BEEF-vdW predicts that Ni on the Fe site (next to 8 Fe) in D03 Fe3Ga in Fm-3m, cubic (site fraction 1/24) (remark: doubtful: it includes the strain energy of another functional's geometry) has a substitution energy of 0.28 eV.